DFT results

compound & space group & system & functional & result \\
\hline
Bi2NiO6 & P42/mnm & - & r²SCAN+U+rVV10 & maximum magnetic moment on an individual atom 1.68 μ_B; magnetization 0.00 T; magnetic energy difference ΔE = E$_{other}$ − E$_{FM}$ (lowest-energy other order) -13 meV per magnetic atom \\
tetragonal Ag$_2$BiSbSe$_4$ & I-4m2, No. 119 & neutral bismuth vacancy defect, bismuth-rich environment & r²SCAN+rVV10 & defect formation enthalpy ΔH$_f$ 1.00 eV \\
orthorhombic AsCuGeSe & Pca2$_1$, No. 29 & - & r²SCANh & magnetization M 0.00 Bohr magnetons per atom \\
sillenite-type Bi$_{12}$AlO$_{20}$ & - & - & r²SCAN & calculated density 9.19 g/cm³; signed distance to the hull of all other phases (positive above) 31 meV per atom; atomization energy per atom 4.06 eV per atom; DOS(E$_F$) 0.38 per eV per atom \\
(001) orthorhombic Mn-Co compound Mn$_2$Co surface & Imma, No. 74 & - & r²SCAN & O adsorption energy (r2SCAN) -1.165 eV \\
orthorhombic K$_2$Mg$_3$P$_4$Si & C222, No. 21 & - & HSE & computed band gap 1.96 eV \\
orthorhombic AsInSe & Pnma, No. 62 & - & the study of doping limits (r²SCAN+rVV10, against HSE06's band edges) & n-type doping limit below the CBM -0.09 eV \\
tetragonal Cd$_2$SiTe$_4$ & I-4, No. 82 & - & r²SCAN & average volume per atom 33.2 Å^3/atom \\
hexagonal Lu-In compound Lu$_5$In$_4$ & P6$_3$/mcm, No. 193 & - & r²SCAN+rVV10 & crystal elongation from the Wulff construction 1; particle flatness (Wulff model) 1.08; Wulff area fraction of the main facet family 23 %; weighted surface energy of the Wulff shape 1.35 J/m²; E$_f$ of a 5 nm nanoparticle -0.236 eV per atom; Wadell sphericity of the Wulff polyhedron 0.98 \\
BaZrTe3 & Pnma & - & r²SCAN & average volume per atom 34.4 Å^3/atom \\
(110) orthorhombic Cd$_3$Se$_4$TeZn$_2$ surface & Imm2, No. 44 & - & r²SCAN+rVV10 & surface energy 0.58 J/m² \\
orthorhombic AsO$_4$V & Pbcn, No. 60 & - & r²SCAN+rVV10 & calculated density 4.23 g/cm³; signed distance to the hull of all other phases (positive above) 132 meV per atom; atomization energy per atom 5.10 eV per atom \\
GdRhTe & F-43m & (100) surface & r²SCAN & surface energy 0.98 J/m² \\
BaZr(BO3)2 & R-3c & - & r²SCAN & calculated density 4.37 g/cm³; signed distance to the hull of all other phases (positive above) -24 meV per atom; atomization energy per atom 6.89 eV per atom \\
monoclinic GeRb$_2$Se$_3$ & C2/m, No. 12 & - & r²SCAN+rVV10 & calculated density 3.96 g/cm³; signed distance to the hull of all other phases (positive above) -24 meV per atom; atomization energy per atom 3.33 eV per atom \\
alpha-BaZr(PO4)2 & C2/m & (11-2) surface & r²SCAN+rVV10 & electron affinity E$_{ea}$ calculated with a semilocal XC functional 2.93 eV; ionization potential (semilocal DFT) 7.93 eV \\